Simulation summary

- Ag3Cu2Pt2 [Fmmm]: N12 DOS near EF (about ±0.4 eV) 0.385 states/eV per atom
- YCu₁₁Zn [P-1]: DFT (LDA) DOS near EF (about ±0.4 eV) 0.366 states/eV per atom
- Ta₂GaC MAX phase, Hg(Ga) defect, 1 out of 8: N12 DOS near EF (about ±0.4 eV) 0.358 states/eV per atom
- La2Pt3NiAl4 [P-4m2], neutral Pt vacancy (5-fold site), 30-atom cell: DFT-PBEsol DOS near EF (about ±0.4 eV) 0.741 states/eV per atom
- Mg₂Pt₉Ag [P4/mmm], Au(Mg) defect, 1 out of 8: r2SCAN+SOC DOS near EF (about ±0.4 eV) 0.755 states/eV per atom
- MgV₄GaC₂ [P-6m2], neutral Va(C) defect, simulation box of 32 atoms: DFT (r2SCAN) DOS near EF (about ±0.4 eV) 0.719 states/eV per atom
- TaRuPd₂ [P4/mmm], Mn(Ru) defect, 1 out of 8: optPBE-vdW DOS near EF (about ±0.4 eV) 0.609 states/eV per atom, spin polarization ratio near the Fermi energy -7.98 %, total magnetization of the cell 3.45 Bohr magnetons, largest local spin magnetic moment μ_spin 2.849 Bohr magnetons
- La₄SiAs₂Se [P2/m], P(Si) defect, 12.5% P doping: DFT-PBEsol (remark: doubtful: the average over energy may be far from the value at the Fermi level itself, and can even change the other way) DOS near EF (about ±0.4 eV) 0.312 states/eV per atom
- TaW₅Mo₃ [P-1]: HSEsol DOS near EF (about ±0.4 eV) 0.341 states/eV per atom
- Sc₃InO [Pm-3m], neutral v(In) defect, simulation box of 35 atoms: DFT (r2SCAN) DOS near EF (about ±0.4 eV) 0.700 states/eV per atom
- Cu3Sn [P63/mmc], Au substituting for Sn, 1 in 6: HISS DOS near EF (about ±0.4 eV) 0.213 states/eV per atom
- Ti6PdAu [Pm-3], Pt substituting for Pd, 1 in 4: r2SCAN+SOC DOS near EF (about ±0.4 eV) 1.123 states/eV per atom
- SnSiGe₂ [P3m1], neutral Si(Ge) defect (site 4 of 4), simulation box of 32 atoms: DFT-PBEsol DOS near EF (about ±0.4 eV) 0.198 states/eV per atom
- CuZnAs [Cmc21]: DFT-PBEsol DOS near EF (about ±0.4 eV) 0.118 states/eV per atom
- SnTiNb₂S₈ [C2], Bi(Sn) defect, 1 out of 4: GFN1-xTB (tight binding) DOS near EF (about ±0.4 eV) 1.083 states/eV per atom
- Ta3V2CN4 [P-6m2], neutral C-on-N antisite (next to 6 Ta), 40-atom cell: hybrid DFT (HSE06) DOS near EF (about ±0.4 eV) 0.349 states/eV per atom
- Mg3Al13 [Amm2]: WC (remark: doubtful: the k-mesh, or the interpolation on it, may be too coarse) DOS near EF (about ±0.4 eV) 0.335 states/eV per atom
- Mg₃Ru₂Ga₃ [P-62m]: BLYP DOS near EF (about ±0.4 eV) 0.475 states/eV per atom
- La₃N₂S [P-3m1]: HSE12s DOS near EF (about ±0.4 eV) 0.214 states/eV per atom
- VNi₂Te₃ [P2₁/m], neutral Va(Ni) defect (8-fold site), simulation box of 24 atoms: r2SCAN+D3(BJ) DOS near EF (about ±0.4 eV) 0.635 states/eV per atom
- TiMo₂NbSe₈ [Pmm2], neutral Ti(Mo) defect (site 2 of 2), simulation box of 24 atoms: MS-B86bl DOS near EF (about ±0.4 eV) 0.564 states/eV per atom
- Ti13Nb3 [Amm2], Ta substituting for Ti (site 1 of 7), 1 in 26: DFT (r2SCAN) DOS near EF (about ±0.4 eV) 1.309 states/eV per atom
- AgInGa2 [P4/mmm], neutral Ag-on-In antisite, 32-atom cell: DFT-PBEsol DOS near EF (about ±0.4 eV) 0.378 states/eV per atom
- Ru3P2 [P-3m1], neutral P vacancy, 30-atom cell: HSEsol DOS near EF (about ±0.4 eV) 0.427 states/eV per atom
- Zr₆FeSb₂ [P31m], Ta(Zr) defect (14-fold site), 1 out of 18: DFT (LDA) DOS near EF (about ±0.4 eV) 0.962 states/eV per atom
- Co₂Pd [I4/mmm]: DFT-PBEsol DOS near EF (about ±0.4 eV) 1.023 states/eV per atom, spin polarization ratio near the Fermi energy -59.07 %, largest local spin magnetic moment μ_spin 1.741 Bohr magnetons
- Pd₂In₃ [P-3m1], Ca(In) defect (11-fold site), 1 out of 18: r2SCAN+SOC DOS near EF (about ±0.4 eV) 0.290 states/eV per atom
- AuCuInSn₃ [P3m1], neutral v(Au) defect (next to 1 Au, 1 Cu and 6 Sn), simulation box of 36 atoms: DFT-PBEsol DOS near EF (about ±0.4 eV) 0.400 states/eV per atom
- Sr₃Pd₄Sb₄ [Pmmm]: TM DOS near EF (about ±0.4 eV) 0.347 states/eV per atom
- Sc₂Ge [P4/nmm]: hybrid DFT (HSE06) DOS near EF (about ±0.4 eV) 0.393 states/eV per atom
- Ti3Zn2N [P4132]: HISS DOS near EF (about ±0.4 eV) 0.672 states/eV per atom
- Co3CuAl4 [P2/m], Pt substituting for Cu, 1 in 4: MS-PBEl DOS near EF (about ±0.4 eV) 0.453 states/eV per atom